## (0001)-oriented α-Al<sub>2</sub>O<sub>3</sub> with its surface hydroxylated to 15.3 bridging OH per nm², Co atom (in a molecule with no bond to the surface; bonded to 5 C and Co; one of 2 alike) of intact adsorbed dicobalt hexacarbonyl tert-butylacetylene, coverage 0.73 per nm²
r2SCAN ΔSCF on r2SCAN+rVV10 geometries results
remark: not checked against measurements; less sure for a transition metal in a compound
core-level Co 2p3/2 binding-energy shift (relative to Co bonded to 5 C and Co in gaseous CCTBA): -0.91 eV
initial-state part of the Co 2p3/2 shift (relative to Co bonded to 5 C and Co in gaseous CCTBA): -0.24 eV
final-state (screening) part of the Co 2p3/2 shift (relative to Co bonded to 5 C and Co in gaseous CCTBA): -0.67 eV

## gallium and phosphorus co-doped Hf<sub>0.5</sub>Zr<sub>0.5</sub>O<sub>2</sub>, antipolar orthorhombic phase (Pbca), at 9.38% and 9.38% of cation sites, respectively, stress-free, one quasi-random Hf13Zr13Ga3P3O64 cell
r2SCAN+rVV10 results
average volume per cation: 33.11 Å^3

## amorphous Al2O3 on amorphous InGaZnO4, O atom (bonded to 3 Al at 1.78 to 1.89 Å; 2.9 Å from the defect's centre; 5.3 Å into the amorphous Al2O3 from the other interface) at an O vacancy with added Cl (charge +1; 5.2 Å into the amorphous Al2O3 from the interface) in a stack
r2SCAN ΔSCF on HSE06 geometries results
remark: atoms' shifts narrowly missed their lab check; one small model of the interface
ΔE<sub>B</sub>(O 1s) relative to the same atom in the defect-free system: 0.71 eV

## AlN, O<sub>N</sub>–Ti<sub>Al</sub> complex, charge -1, spin 3/2, about C1 symmetry, nucleus: Al with 3 N at 1.90 to 1.95 Å and 1 O at 1.91 Å, 2.85 Å from the atom with the most spin
DFT-HSE06 results
remark: the isotropic part lacks core polarization
principal ²⁷Al hyperfine coupling of smallest magnitude: 37.0 MHz
intermediate-magnitude principal value of the ²⁷Al hyperfine tensor: 37.2 MHz
²⁷Al principal hyperfine constant A<sub>ii</sub> (largest in magnitude): 54.1 MHz

## amorphous In-Ga-Zn oxide (In:Ga:Zn = 1:3:6), H atom (neighbours Zn at 1.73 Å (which has 4 O), In at 2.03 Å (5 O); nearest O at 2.66 and 2.68 Å) at an O vacancy holding one H (charge 0; as H on metal; the missing O was bonded to 3 In and 1 Zn; nearest metals Zn at 2.3 Å, In at 2.3 Å, In at 2.3 Å, In at 2.6 Å and In at 3.0 Å)
HSE06 on r2SCAN geometries results
remark: a learned potential made the glass; it may ionize in a larger cell; this form is never the stable one in HSE06
s-projected atomic spin population (PAW sphere): 0.015 electrons

## monoclinic ZrO2 [P21/c], Ge on Zr's site next to Si on Zr's site, charge -1, spin 1/2, about C1 symmetry, nucleus: Zr with 7 O at 2.05 to 2.27 Å, 3.64 Å from the atom with the most spin
DFT-HSE06 results
remark: this charge is never the stable one; the isotropic part is numerically unsure by about 3 MHz; the isotropic part lacks core polarization
smallest-magnitude principal value of the ⁹¹Zr hyperfine tensor: -3.90 MHz
intermediate-magnitude principal value of the ⁹¹Zr hyperfine tensor: -4.35 MHz
⁹¹Zr principal hyperfine coupling constant of largest magnitude: -7.65 MHz

## C-type Y<sub>2</sub>O<sub>3</sub>, Ca<sub>Y</sub>–Zr<sub>Y</sub> complex, charge -1, spin 1/2, on the Y site with 6 O at a mean 2.28 Å and the Y site with 6 O at a mean 2.28 Å, about C1 symmetry, nucleus: O with 1 Zr at 2.15 Å and 3 Y at 2.25 to 2.32 Å, 2.15 Å from the atom with the most spin
DFT-HSE06 results
¹⁷O Fermi contact term: -10.8 MHz
uniaxial hyperfine constant b of the oxygen-17 nucleus (A∥ = a + 2b): -4.52 MHz
¹⁷O NQCC: -1.36 MHz
quadrupolar asymmetry parameter η<sub>Q</sub>: 0.69
site spin magnetisation (Voronoi-cell integration): 0.078 electrons
s-projected spin magnetization within the atom's PAW sphere: 0.001 electrons

## ZnO, Li<sub>Zn</sub>–Li<sub>i</sub> complex, charge 0, Cs symmetry, local vibrational mode: the highest of 8, shared by the defect's Li and Li
DFT-r2SCAN results
remark: the structure may be metastable in r2SCAN
fraction of the mode's kinetic energy on the defect Li atom that is farther from its nearest O: 0.39
fraction of the mode's kinetic energy on the defect Li atom that is closer to its nearest O: 0.34
mode kinetic energy fraction on O at 1.81 Å from the defect's Li: 0.12
mode kinetic energy fraction on O at 1.82 Å from the defect's Li: 0.09
angle between the c axis and the displacement of the defect Li atom farther from its nearest O: 78 deg

## Si(100)-(2×1), with one OH and one H on each dimer, and every OH on the same side of the row, Al atom (in C6H19AlN3; bonded to 3 N, and to O of the surface) of reacted Al(NMe2)3 (turned into C6H19AlN3 (with H from the slab, on O)), coverage 0.85 per nm²
r2SCAN ΔSCF on r2SCAN+rVV10 geometries results
remark: its lab check passed, but had no case like this; the surface is metastable, as it has a lower form; its calibration, in a metal, may not carry over; other products may be lower
Al 2p3/2 core-level binding energy (CLBE, from the surface's pre-adsorption vacuum level, aligned to one measured peak): 77.99 eV

## Al [Fm-3m], Ir diffusing by the vacancy mechanism, on Al's site, paired with a vacancy of Al
RPBE on r2SCAN geometries results
remark: the same calculation in r2SCAN missed its lab check on differences between solutes
Q with thermal equilibrium vacancies: 1.95 eV
activation energy for diffusion with a frozen-in vacancy concentration: 1.41 eV

## CH<sub>3</sub>OH(ads) → CH<sub>2</sub>OH(ads) + H(ads) on Ir(211) at a CO precoverage of 9.1 nm⁻², 1.09 nm² cell
RPBE//rev-vdW-DF2 results
remark: not checked against measurements; the layer rearranges into a higher form than its reference, and a lower one may exist
reaction energy E<sub>rxn</sub>, non-interacting separate adsorbates: 0.62 eV

## ZrB<sub>2</sub> [P6/mmm], Au<sub>B</sub> center, rich limits set by the pure elements or spontaneous vacancies, ignoring other compounds
DFT-r2SCAN results
remark: not checked against measurements; may not be converged with the cell's size
Au impurity formation energy in the Zr-rich limit, referenced to bulk Au: 3.18 eV
Au impurity formation energy in the B-rich limit, referenced to bulk Au: 4.78 eV

## sinoite (Si<sub>2</sub>N<sub>2</sub>O), Bi<sub>Si</sub> center, net spin 0 μB at charge +1 and 1 μB at charge 0
DD-r2SCAN results
remark: such values missed their lab check
E<sub>em</sub> for electron capture at q = +1 (vertical, if radiative): 4.00 eV
vertical excitation energy from the defect level to the CBM, initial charge state 0: 6.64 eV
vertical photoluminescence energy for hole capture at charge 0: 1.40 eV
vertical optical transition energy for hole ionization at q = +1: 4.05 eV

## Pt(111)/wz-Al<sub>0.67</sub>Sc<sub>0.33</sub>N(0001)/Pt(111) heterostructure under short-circuit conditions, 8 cation planes thick, ordered alloy with zigzag chains of the rarer cation, fcc Pt strained to fit the film, abrupt single-domain model, with Ta in place of the metal of the electrode's first plane at its top interface
r2SCAN+rVV10 results
remark: not checked against measurements; an electrode reconstructed
up-minus-down polarization difference in n-type SBH, averaged over both electrodes: 0.31 eV
areal energy difference ΔE/A (polarised up minus polarised down): 2.34 J/m2
top-electrode voltage at which both polarization states are equally stable (to first order): -1.04 V

## AlAs, H<sub>i</sub>–H<sub>i</sub> complex, charge 0, atom: Al with 4 As at 2.45 to 2.49 Å, 2.3 Å from the defect
DFT-r2SCAN results
net Bader charge on Al in the ground state: 1.99 e
shift in the QTAIM atomic charge of Al from its value in the defect-free crystal: 0.00 e

## bilayer of MoSSe (S-Mo-Se from the bottom) over MoSSe (Se-Mo-S from the bottom) at the stacking midway between AbA BcB and AbA CaC, at -2% biaxial strain, sites lettered from the bottom, anions in capitals
DFT (LDA) results
remark: not checked against measurements
ΔE relative to AbA BcB stacking: 19.72 meV per unit cell
spacing of the atomic planes bounding the van der Waals gap: 3.027 Å

## O vacancy with added NH near the interface of SiO2 on the polar faces of 4H-SiC (model 3), 0.8 Å into the amorphous SiO2 from interface 1, the Si face, (0001), of 4H-SiC against SiO2
DFT-HSE06 results
remark: one site in one model; not checked against measurements
passivation reaction energy (negative if exothermic) exchanging atoms with N2 molecules and H2 molecules (Fermi level at mid-gap of 4H-SiC): -1.70 eV
passivation reaction energy (negative if exothermic) from NH3, releasing H2 (Fermi level at mid-gap of 4H-SiC): -0.59 eV

## SiO<sub>2</sub>(101) (α-cristobalite, 4.9 single silanols/nm²), reaction O-Zr(C5H5)(NMe2)2* + OH → O-Zr(C5H5)(NMe2)(NMeCH2)* + H2O (hydrogen abstraction by a radical; following O-H* + ZrCp(NMe2)3 → O-Zr(C5H5)(NMe2)2* + HNMe2; the grafted Zr is bonded to one O of the surface), 1.63 nm² cell
rev-vdW-DF2//r2SCAN+rVV10 results
remark: not checked against measurements
reaction energy from separated reactants to separated products: -1.45 eV

## non-crystalline In-Ga oxide of metal composition In:Ga = 1:1, O atom (bonded to 2 In and 1 Ga; 2.54 Å from the defect) at an O vacancy with one H 3.2 Å away (charge -1; as H on metal; the missing O was bonded to 1 In and 2 Ga; the metals nearest to the vacant site are In at 1.7 Å, Ga at 1.7 Å, Ga at 2.2 Å, Ga at 2.6 Å and Ga at 3.5 Å)
LAK on r2SCAN geometries results
remark: such values missed their lab check; a learned potential made the glass; metals trap two of the electrons, and in HSE06 such forms are almost never as stable as charge +1; includes a lasting rearrangement of the glass
¹⁷O quadrupolar coupling constant C_Q: 5.68 MHz

## H-covered GaN(0001), reaction GeH4(g) + H* → GeH3* + H2(g) (exchange with a surface group; the molecule's H atom bonds to the surface group's H atom, and the rest of the molecule stays on the surface) at a surface Ga atom, H on three top atoms in four, 1.05 nm² cell
HSE06-D3(BJ)//r2SCAN+rVV10 results
remark: not checked against measurements
activation energy from the adsorbed state: 1.01 eV
TS energy vs. separated reactants: 0.26 eV
reverse barrier from the adsorbed products: 0.79 eV

## otherwise uncovered germanium (001) surface with 2×1 periodicity, reaction SiH2Cl* → SiHCl* + H* (decomposition of an adsorbed fragment; the group's H moves to a surface Ge atom that is two bonds from its site, and its Si atom bonds to a surface Ge atom that is two bonds from its site) at the two atoms of one dimer (Ge-SiH2Cl and Sn-Cl), 2.56 nm² cell
r2SCAN+rVV10 results
remark: not checked against measurements; the reference surface relaxed to a lower form
reaction energy into the product at the optimal site identified: -0.14 eV

## amorphous In-Ga-Zn-O (In:Ga:Zn = 4:1:1), In atom (bonded to 5 O; to 6 O without the defect; 3.64 Å from the defect) at interstitial H (charge -1; as H on metal; nearest metals In at 1.8 Å, Zn at 2.0 Å, In at 2.6 Å, Ga at 3.0 Å and Ga at 3.2 Å)
DFT-r2SCAN results
remark: such values missed their lab check, which had only other elements; a learned potential made the glass; usually not the lowest form at this charge
quadrupole coupling constant C_Q of ¹¹⁵In: 204 MHz
η<sub>Q</sub>: 0.27

## H-covered Ge(100)-(2×1) at 1 ML (one H per dimer atom), reaction Ge-H* + Ta(NMe2)5 → Ge-NMe2* + TaH(NMe2)4 (ligand's swap with surface hydrogen), 1.28 nm² cell
rev-vdW-DF2//r2SCAN+rVV10 results
remark: not checked against measurements
binding energy before reaction (negative if bound): -0.73 eV
reaction energy from separated reactants to separated products: 0.45 eV
product-complex energy relative to the separated reactants (products adsorbed, not yet desorbed): -0.18 eV
product desorption energy: 0.63 eV

## amorphous In-Ga-Zn oxide (In:Ga:Zn = 2:1:3), In atom (neighbours O at 2.10, 2.11, 2.15, 2.29 and 2.42 Å; H at 1.90 Å; nearest metal In at 3.15 Å; 1.9 Å from the defect) at an O vacancy holding two H (charge 0; as two H on metals; the missing O was bonded to 2 In and 2 Zn; nearest metals In at 2.2 Å, In at 2.2 Å, Zn at 2.4 Å, Zn at 3.1 Å and Zn at 3.1 Å)
LAK on r2SCAN geometries results
remark: such values missed their lab check, which had only other elements; a learned potential made the glass; the sign means little, as η is near 1
quadrupole coupling constant C_Q of ¹¹⁵In: -139 MHz
η<sub>Q</sub>: 0.96

## reaction HfH(NH2)CpCl2* → HfH(NH2)CpCl* + Cl* on Hf/N-terminated HfN(100)
rev-vdW-DF2 results
remark: this method puts whole depositions too far uphill
reaction energy E<sub>rxn</sub>, non-interacting separate adsorbates: -0.34 eV

## gaseous Zr(NMe2)4, name: tetrakis(dimethylamido)zirconium (TDMAZ)
G0W0@ωB97X-D3(BJ)//ωB97X-D3(BJ) results
remark: not checked against measurements
negative of the energy of occupied level 13 relative to vacuum, counted from the highest, degenerate levels grouped: 26.7 eV
negative of the energy of occupied level 14 relative to vacuum, counted from the highest, degenerate levels grouped: 35.5 eV

## inward diffusion of F at the Si-terminated hexagonal MoSi<sub>2</sub>(10-11) surface, the most weakly bound atom of an adsorbed layer of 9.8 F atoms/nm² (7 per cell), with the others left on the surface, from its most stable site up to 2.15 Å deep to that 2.15 to 4.3 Å deep
r2SCAN+rVV10 on rescaled rev-vdW-DF2 geometries results
remark: not checked against measurements; a whole plane shifted sideways, so it may depend on the slab's size
overall energy barrier without zero-point correction: 1.15 eV

## *(CH3)2NNH2 → *CH3N(CH2)NH2 + *H on C2H5*-precovered Ru(0001), 4.9 C2H5* nm⁻², lateral cell area: 1.02 nm²
harmonic transition-state theory on rev-vdW-DF2 results
remark: this method missed its lab check on clean surfaces' barriers; the layer has a lower arrangement that the search missed; the search may have missed a lower arrangement of the layer; any barrier to entering the layer is left out; may be too fast, as any rise to the separated fragments isn't counted
log10 of the reactive sticking probability at 300 °C, assuming no blocking by the layer: -3.8

## hydrogen-passivated germanium (001) surface with 2×1 periodicity, reaction Cl(g) + H* → HCl(g) (abstraction by a radical) at a surface Ge atom, 2.56 nm² cell
HSE06-D3(BJ)//r2SCAN+rVV10 with a ωB97M-V cluster correction results
remark: r2SCAN+rVV10 missed its lab check on barriers; no saddle was found; the barrier from the intact adsorbed state is unknown; the path is probably at a poor site
energetic span of the reaction path, desorption included (largest rise from any state to a later one): 0.21 eV

## the aqueous cleavage of the Al-P bond of AlCl2(H2O)-PH2 (a cluster model of AlP) by OH⁻, 3 further explicit waters, etchant at 1 mol/L, an alternative to the lowest path found, hydrolysis
ωB97M-V/SMD//B3LYP-D4 results
remark: this method missed its lab check; the metal has fewer neighbors than in many solids, so may react far more easily than its film; the metal may hold too few waters; ωB97M-V's barriers on metals are below measured ones
ΔG‡ at 25 °C (maximum rise in G from the reactants or any prior minimum): 49.1 kJ/mol

## h-BN [P63/mmc], Si on B's site next to interstitial H, at the measured lattice, charge +1, spin 1/2, about Cs symmetry, nucleus: N with 3 B at 1.45 to 1.46 Å, 2.84 Å from the atom with the most spin
DD-PBE0 on HSE06 geometries results
remark: this charge is never the stable one
¹⁴N isotropic hyperfine coupling constant: 17.8 MHz
¹⁴N dipolar HFCC A<sub>dip</sub> (A∥ = A<sub>iso</sub> + 2A_dip): 5.09 MHz
¹⁴N quadrupole coupling constant e²qQ/h: 0.17 MHz
site spin magnetisation (Voronoi-cell integration): 0.100 electrons

## bilayer of BiTeBr (Te-Bi-Br from the bottom) on BiTeBr (Br-Bi-Te from the bottom) in AcB AcB stacking, sites lettered from the bottom, anions in capitals
HSE06 on r2SCAN+rVV10 geometries results
remark: not checked against measurements
calculated energy band gap: 1.71 eV